Relaxed structures from a DFT study of SiI2 adsorbed on Si-terminated Mo3Si(110) precovered with 14.8 F per nm²

They can include metastable forms and reference structures, such as a clean host or a free molecule. Learned potentials proposed many of the starting structures, and made any amorphous part.

A slab (F20I2Mo48Si25), relaxed in rev-vdW-DF2 with the first 32 atoms held:
95
Lattice="11.9807 0 0 -3.9936 11.2955 0 0 0 22.5" pbc="T T F"
Si 5.99 0 6
Si 9.984 1.412 6
Si 1.997 2.824 6
Si 5.99 4.236 6
Si -1.997 5.648 6
Si 1.997 7.06 6
Si 5.99 8.472 6
Si -1.997 9.884 6
Mo 0.499 0.706 6.865
Mo 3.494 0.706 6.865
Mo -0.499 3.53 6.865
Mo 8.486 3.53 6.865
Mo 4.493 6.354 6.865
Mo 7.488 6.354 6.865
Mo 0.499 9.178 6.865
Mo 3.494 9.178 6.865
Mo 7.987 0.706 7.729
Mo 5.99 2.118 7.729
Mo 3.994 3.53 7.729
Mo 1.997 4.942 7.729
Mo 0 6.354 7.729
Mo -1.997 7.766 7.729
Mo 7.987 9.178 7.729
Mo 5.99 10.589 7.729
Mo 1.498 2.118 8.594
Mo 10.483 2.118 8.594
Mo 6.489 4.942 8.594
Mo 9.485 4.942 8.594
Mo 2.496 7.766 8.594
Mo 5.491 7.766 8.594
Mo -1.498 10.589 8.594
Mo 1.498 10.589 8.594
Si 3.999 1.415 9.422
Si 7.984 2.819 9.424
Si 0.01 4.259 9.397
Si 3.98 5.639 9.414
Si 8.006 7.07 9.413
Si -0.023 8.482 9.428
Si 4.012 9.908 9.431
Si 0.003 0.009 9.453
Mo 6.525 9.271 10.288
Mo 9.451 0.664 10.409
Mo 6.511 0.782 10.371
Mo 5.445 3.491 10.379
Mo 2.525 3.599 10.371
Mo 1.456 6.309 10.382
Mo -1.454 6.433 10.377
Mo -2.549 9.156 10.409
Mo 10.004 3.567 11.04
Mo 5.983 6.384 11.029
Mo 1.972 9.188 11.041
Mo 2 0.756 11.088
Mo 0.027 2.132 11.108
Mo 3.964 7.779 11.111
Mo 7.984 4.927 11.153
Mo -0.005 10.591 11.191
Mo 4.31 2.021 11.966
Mo 7.607 2.237 11.968
Mo 0.329 4.803 11.959
Mo 3.635 5.082 11.974
Mo 8.329 7.622 11.965
Mo -0.373 7.869 12.007
Mo 4.419 10.399 12.049
Mo 7.431 10.694 12.153
Si 6 8.427 12.657
Si 10.629 1.646 13.147
Si 1.675 2.546 13.116
Si 9.687 5.386 13.082
Si 1.542 11.041 13.149
Si 6.717 4.713 13.346
Si 2.761 7.547 13.334
Si -1.372 10.344 13.362
F 7.153 0.314 13.46
F 3.271 3.188 13.545
F 9.015 1.96 13.6
F -0.681 5.971 13.551
F 5.079 4.876 13.682
F 1.146 7.668 13.731
F 1.037 3.991 13.832
F -1.198 8.721 13.848
F -3.009 10.361 13.756
F 5.002 1.221 13.867
F 6.775 3.104 13.857
F 2.825 5.935 13.86
F 9.09 6.831 13.85
Si 5.933 10.445 14.211
F 9.601 4.449 14.388
F 1.617 1.665 14.451
F 1.559 10.136 14.474
F 11.155 2.164 14.58
F 3.422 8.204 14.638
F 7.162 5.383 14.735
F -0.868 10.964 14.747
I 6.709 8.36 15.502
I 8.864 0.222 16.2

A slab (F20I2Mo48Si25), relaxed in rev-vdW-DF2 with the first 32 atoms held:
95
Lattice="11.9807 0 0 -3.9936 11.2955 0 0 0 22.5" pbc="T T F"
Si 5.99 0 6
Si 9.984 1.412 6
Si 1.997 2.824 6
Si 5.99 4.236 6
Si -1.997 5.648 6
Si 1.997 7.06 6
Si 5.99 8.472 6
Si -1.997 9.884 6
Mo 0.499 0.706 6.865
Mo 3.494 0.706 6.865
Mo -0.499 3.53 6.865
Mo 8.486 3.53 6.865
Mo 4.493 6.354 6.865
Mo 7.488 6.354 6.865
Mo 0.499 9.178 6.865
Mo 3.494 9.178 6.865
Mo 7.987 0.706 7.729
Mo 5.99 2.118 7.729
Mo 3.994 3.53 7.729
Mo 1.997 4.942 7.729
Mo 0 6.354 7.729
Mo -1.997 7.766 7.729
Mo 7.987 9.178 7.729
Mo 5.99 10.589 7.729
Mo 1.498 2.118 8.594
Mo 10.483 2.118 8.594
Mo 6.489 4.942 8.594
Mo 9.485 4.942 8.594
Mo 2.496 7.766 8.594
Mo 5.491 7.766 8.594
Mo -1.498 10.589 8.594
Mo 1.498 10.589 8.594
Si 8.016 2.83 9.434
Si -0.003 4.258 9.405
Si 3.997 5.638 9.428
Si 7.99 7.056 9.419
Si -0.005 8.454 9.425
Si 3.999 9.905 9.422
Si 7.982 11.287 9.415
Si 3.989 1.422 9.46
Mo 5.452 3.466 10.296
Mo 2.552 3.574 10.296
Mo 9.45 0.647 10.374
Mo 6.524 0.768 10.365
Mo 1.444 6.299 10.389
Mo -1.482 6.44 10.387
Mo -2.524 9.148 10.384
Mo 6.533 9.229 10.385
Mo 3.986 7.786 11.023
Mo 0.018 10.589 11.05
Mo 0.03 2.113 11.066
Mo 7.942 4.91 11.099
Mo 1.99 9.175 11.101
Mo 2.012 0.67 11.173
Mo 10.041 3.567 11.215
Mo 5.939 6.38 11.153
Mo 8.375 7.639 11.933
Mo 7.503 2.317 11.96
Mo 0.492 4.721 11.971
Mo 3.507 4.967 12.009
Mo -0.537 7.933 12.037
Mo 4.428 10.449 11.984
Mo 7.505 10.805 11.966
Mo 4.471 2.088 12.233
Si 2.047 2.754 12.803
Si 5.902 4.24 12.795
Si 1.711 11.249 12.948
F 8.496 5.674 13.126
Si 10.016 2.084 13.26
Si 5.887 7.65 13.35
Si 2.284 7.874 13.319
Si -1.944 10.853 13.433
F 10.041 0.35 13.497
Si -1.774 5.134 13.517
F 2.708 6.28 13.686
F 5.375 9.224 13.679
F -1.444 9.282 13.707
F 3.289 11.172 13.7
F -1.572 6.808 13.757
F 0.734 7.709 13.906
F 7.481 8.001 13.906
F -3.551 10.554 13.946
F 8.465 2.173 13.968
F -0.049 4.989 13.992
F 1.033 10.516 14.241
F 1.461 2.523 14.3
F 6.447 4.496 14.324
F 10.891 2.336 14.572
F 2.969 8.561 14.589
Si 4.613 2.448 14.701
F 5.329 6.959 14.675
F 2.577 0.196 14.804
F 9.69 4.66 14.951
I 3.485 4.171 16.061
I 6.128 1.491 16.386

A slab (F20I2Mo48Si25), relaxed in rev-vdW-DF2 with the first 32 atoms held:
95
Lattice="11.9807 0 0 -3.9936 11.2955 0 0 0 22.5" pbc="T T F"
Si 5.99 0 6
Si 9.984 1.412 6
Si 1.997 2.824 6
Si 5.99 4.236 6
Si -1.997 5.648 6
Si 1.997 7.06 6
Si 5.99 8.472 6
Si -1.997 9.884 6
Mo 0.499 0.706 6.865
Mo 3.494 0.706 6.865
Mo -0.499 3.53 6.865
Mo 8.486 3.53 6.865
Mo 4.493 6.354 6.865
Mo 7.488 6.354 6.865
Mo 0.499 9.178 6.865
Mo 3.494 9.178 6.865
Mo 7.987 0.706 7.729
Mo 5.99 2.118 7.729
Mo 3.994 3.53 7.729
Mo 1.997 4.942 7.729
Mo 0 6.354 7.729
Mo -1.997 7.766 7.729
Mo 7.987 9.178 7.729
Mo 5.99 10.589 7.729
Mo 1.498 2.118 8.594
Mo 10.483 2.118 8.594
Mo 6.489 4.942 8.594
Mo 9.485 4.942 8.594
Mo 2.496 7.766 8.594
Mo 5.491 7.766 8.594
Mo -1.498 10.589 8.594
Mo 1.498 10.589 8.594
Si 7.995 2.82 9.427
Si 0.006 4.247 9.421
Si 4.008 5.641 9.418
Si 8.001 7.069 9.416
Si -0.017 8.445 9.406
Si 3.997 9.908 9.416
Si 7.977 11.282 9.402
Si 3.992 1.441 9.468
Mo 2.558 3.604 10.331
Mo 9.44 0.658 10.374
Mo 6.52 0.756 10.367
Mo 5.48 3.487 10.374
Mo 1.445 6.281 10.385
Mo -1.459 6.421 10.405
Mo -2.544 9.116 10.393
Mo 6.523 9.246 10.374
Mo 0.009 2.116 11.043
Mo 3.985 7.785 11.026
Mo 0.004 10.578 11.038
Mo 7.979 4.951 11.077
Mo 5.989 6.402 11.141
Mo 1.988 9.144 11.096
Mo 1.99 0.625 11.162
Mo 10.007 3.553 11.169
Mo 7.491 10.828 11.949
Mo 7.535 2.308 11.964
Mo 0.435 4.742 11.999
Mo 3.56 5.148 11.973
Mo 8.411 7.543 11.976
Mo -0.461 8.048 11.984
Mo 4.411 10.44 11.974
Mo 4.512 2 12.232
Si 2.149 2.651 12.64
Si 6.002 4.299 12.905
Si 1.692 11.17 12.972
Si 10.095 1.981 13.172
Si 2.095 7.756 13.245
Si 9.821 5.043 13.281
Si 5.845 7.66 13.358
Si -1.992 10.737 13.362
F 10.08 0.265 13.523
F 2.297 6.09 13.597
F 9.494 6.675 13.695
F -1.548 9.149 13.692
F 5.251 9.207 13.673
F 3.27 11.084 13.709
F 1.383 3.527 13.84
F 4.501 4.796 13.831
F -0.53 5.294 13.822
F 8.555 2.061 13.912
F 0.523 7.689 13.911
F 7.417 8.075 13.872
F -3.589 10.492 13.921
F 6.808 4.547 14.297
F 1.022 10.419 14.268
F 11.022 2.305 14.446
F 2.858 8.307 14.536
F 2.525 0.124 14.721
Si 4.605 2.151 14.729
F 9.323 4.449 14.678
F 5.36 6.998 14.724
I 6.432 1.583 16.28
I 3.038 3.086 16.405

A slab (F20I2Mo48Si25), relaxed in rev-vdW-DF2 with the first 32 atoms held:
95
Lattice="11.9807 0 0 -3.9936 11.2955 0 0 0 22.5" pbc="T T F"
Si 5.99 0 6
Si 9.984 1.412 6
Si 1.997 2.824 6
Si 5.99 4.236 6
Si -1.997 5.648 6
Si 1.997 7.06 6
Si 5.99 8.472 6
Si -1.997 9.884 6
Mo 0.499 0.706 6.865
Mo 3.494 0.706 6.865
Mo -0.499 3.53 6.865
Mo 8.486 3.53 6.865
Mo 4.493 6.354 6.865
Mo 7.488 6.354 6.865
Mo 0.499 9.178 6.865
Mo 3.494 9.178 6.865
Mo 7.987 0.706 7.729
Mo 5.99 2.118 7.729
Mo 3.994 3.53 7.729
Mo 1.997 4.942 7.729
Mo 0 6.354 7.729
Mo -1.997 7.766 7.729
Mo 7.987 9.178 7.729
Mo 5.99 10.589 7.729
Mo 1.498 2.118 8.594
Mo 10.483 2.118 8.594
Mo 6.489 4.942 8.594
Mo 9.485 4.942 8.594
Mo 2.496 7.766 8.594
Mo 5.491 7.766 8.594
Mo -1.498 10.589 8.594
Mo 1.498 10.589 8.594
Si 4.042 1.408 9.411
Si 7.991 2.807 9.416
Si 0.005 4.261 9.404
Si 3.978 5.611 9.383
Si 8.009 7.1 9.448
Si -0.027 8.473 9.421
Si 3.982 9.922 9.45
Si 7.99 11.273 9.44
Mo 9.477 0.659 10.404
Mo 6.573 0.784 10.422
Mo 5.447 3.471 10.4
Mo 2.547 3.604 10.381
Mo 1.444 6.285 10.378
Mo -1.47 6.432 10.392
Mo 6.507 9.255 10.37
Mo -2.572 9.136 10.464
Mo 5.981 6.355 11.032
Mo 3.975 7.736 10.981
Mo 2.021 0.798 11.051
Mo 0.056 2.167 11.075
Mo 9.989 3.566 11.105
Mo 7.947 4.94 11.061
Mo 1.965 9.082 11.143
Mo -0.036 10.574 11.126
Mo 4.359 1.943 11.993
Mo 7.675 2.351 12.008
Mo 0.443 4.729 11.983
Mo 3.62 5.15 11.958
Mo -0.416 7.902 11.983
Mo 8.237 7.654 12.146
Mo 4.522 10.307 12.081
Mo 7.522 10.81 12.069
Si 2.005 11.145 12.679
Si 5.676 8.133 12.85
Si 10.303 1.638 12.957
Si 1.815 2.379 13.199
Si 6.421 4.763 13.201
Si 9.829 4.787 13.28
Si 2.151 7.77 13.321
Si -1.149 10.4 13.335
F 9.537 6.435 13.579
F -2.769 10.713 13.619
F 8.691 1.549 13.707
F 1.632 4.023 13.68
F 4.807 4.689 13.741
F 2.835 6.278 13.706
F 5.415 1.006 13.772
F 3.453 2.554 13.799
F 6.693 3.191 13.798
F 0.614 7.15 13.771
F 3.186 10.738 13.841
F -0.602 4.956 13.928
F -1.201 8.796 13.879
Si 6.238 10.305 14.109
F 5.049 7.515 14.241
F 10.876 2.224 14.359
F 6.949 5.551 14.495
F 1.333 1.738 14.582
F 9.126 4.197 14.59
F 2.44 8.499 14.715
F -0.572 11.012 14.699
I 7.878 8.442 14.982
I 5.328 10.963 16.286

A slab (F20Mo48Si24), relaxed in rev-vdW-DF2 with the first 32 atoms held:
92
Lattice="11.9807 0 0 -3.9936 11.2955 0 0 0 22.5" pbc="T T F"
Si 5.99 0 6
Si 9.984 1.412 6
Si 1.997 2.824 6
Si 5.99 4.236 6
Si -1.997 5.648 6
Si 1.997 7.06 6
Si 5.99 8.472 6
Si -1.997 9.884 6
Mo 0.499 0.706 6.865
Mo 3.494 0.706 6.865
Mo -0.499 3.53 6.865
Mo 8.486 3.53 6.865
Mo 4.493 6.354 6.865
Mo 7.488 6.354 6.865
Mo 0.499 9.178 6.865
Mo 3.494 9.178 6.865
Mo 7.987 0.706 7.729
Mo 5.99 2.118 7.729
Mo 3.994 3.53 7.729
Mo 1.997 4.942 7.729
Mo 0 6.354 7.729
Mo -1.997 7.766 7.729
Mo 7.987 9.178 7.729
Mo 5.99 10.589 7.729
Mo 1.498 2.118 8.594
Mo 10.483 2.118 8.594
Mo 6.489 4.942 8.594
Mo 9.485 4.942 8.594
Mo 2.496 7.766 8.594
Mo 5.491 7.766 8.594
Mo -1.498 10.589 8.594
Mo 1.498 10.589 8.594
Si 3.985 1.413 9.432
Si -0.008 4.265 9.399
Si 3.994 5.654 9.436
Si 7.991 7.055 9.419
Si -0.009 8.451 9.423
Si 4.025 9.88 9.426
Si 7.983 11.287 9.422
Si 8.02 2.826 9.451
Mo 5.452 3.481 10.295
Mo 2.534 3.598 10.278
Mo 9.458 0.639 10.386
Mo 6.55 0.769 10.36
Mo 1.444 6.316 10.397
Mo -1.491 6.429 10.386
Mo -2.521 9.148 10.381
Mo 6.532 9.222 10.394
Mo 1.991 9.248 11.048
Mo 0.034 2.118 11.071
Mo 7.936 4.9 11.12
Mo 5.951 6.361 11.147
Mo 3.922 7.752 11.119
Mo 0.032 10.597 11.05
Mo 2.021 0.694 11.178
Mo 10.026 3.569 11.206
Mo 8.395 7.636 11.931
Mo 4.478 2.097 12.017
Mo 7.473 2.287 12
Mo 0.45 4.73 11.963
Mo 3.534 4.948 12.006
Mo -0.519 7.897 12.024
Mo 4.421 10.419 11.994
Mo 7.538 10.794 11.972
Si 2.053 2.815 12.783
Si 5.871 4.196 12.857
Si 1.859 11.282 12.889
F 8.531 5.67 13.16
Si 10.107 2.081 13.267
Si 2.624 7.529 13.321
Si 5.913 7.668 13.329
Si -1.869 10.861 13.436
F 10.172 0.369 13.537
Si -1.746 5.165 13.54
F 0.974 7.583 13.665
F -1.224 9.348 13.729
F 5.454 9.26 13.673
F -1.519 6.841 13.784
F 3.394 11.107 13.754
F 2.852 5.978 13.938
F 7.52 7.993 13.89
F -3.461 10.443 13.906
F 8.566 2.158 13.975
F -0.016 5.009 13.991
F 1.075 10.99 14.28
F 1.859 2.781 14.386
F 6.312 4.419 14.399
F 11.049 2.385 14.524
F 3.064 8.417 14.578
F 5.386 6.971 14.663
F 2.544 0.292 14.784
F 9.74 4.663 14.97
